Calculated properties

- cubic Cu$_{3}$N, +3% strain along the [111] axis, no transverse cell relaxation: r2SCAN lowest optical-branch frequency at the BZ center (negative for an imaginary mode) 86.80 cm⁻¹